bare (100)-oriented MgO substrate, etch step *MgBr + HBr(g) → *MgBr-Br + H (on 1 O) (HBr splitting its H-Br bond; once the site has reacted with 1 HBr), 1.41 nm² cell
functional: RPBE//r2SCAN+rVV10
remark: not checked against measurements; other bonds change too; the product isn't quite the equation's
reaction energy (from the separated reactants to the product): -0.53 eV

the reaction Mo(CH3NCH2)(N(CH3)2)3* → Mo(N(CH3)2)3* + CH3NCH2* on Mo(111)
functional: r2SCAN+rVV10//rev-vdW-DF2
remark: this method puts whole depositions too far uphill
reaction energy (each species adsorbed separately): -2.39 eV

Ru(CH3C(CH2)CH3)Cl3* → RuCl3* + CH3C(CH2)CH3* on the Al-terminated RuAl(100) surface
functional: optB88-vdW//rev-vdW-DF2
remark: this method puts whole depositions too far uphill; a bond is so stretched that an adsorbate may be little more than its pieces
reaction energy (each species adsorbed separately): 0.68 eV

reaction Si(CH3)(N(C(CH3)(NCH3))(CH3))* → SiN(C(CH3)(NCH3))(CH3)* + CH3* on Co(0001)
functional: optB88-vdW//rev-vdW-DF2
remark: not checked against measurements
reaction energy (each species adsorbed separately): 0.51 eV

elementary step MoO(OH)Cl2* + * → MoO2Cl2* + H* on Mo3Si(110) with Si termination
functional: r2SCAN+rVV10//rev-vdW-DF2
remark: this method puts whole depositions too far uphill
reaction energy (each species adsorbed separately): 0.07 eV

the reaction Ru(CH2)Cp(CO)2* → RuCp(CO)2* + CH2* on Ru(0001)
functional: RPBE//rev-vdW-DF2
remark: this method puts whole depositions too far uphill
reaction energy (each species adsorbed separately): -0.80 eV

surface reaction MoO(NH)(OH)Cl2(ads) → MoO(OH)Cl2(ads) + NH(ads) on Mo/N-terminated β-Mo2N(001)
functional: RPBE//rev-vdW-DF2
remark: this method puts whole depositions too far uphill
reaction energy (each species adsorbed separately): -0.48 eV

a-TiO2 with a surface OH coverage of 4.1 per nm², reaction HfI4 → HfI3* + I*, 1.46 nm² cell
functional: r2SCAN+rVV10
remark: not checked against measurements; one patch of a glass that a learned potential made; other bonds change too
reaction energy (from the separated reactants to the adsorbed products): -1.72 eV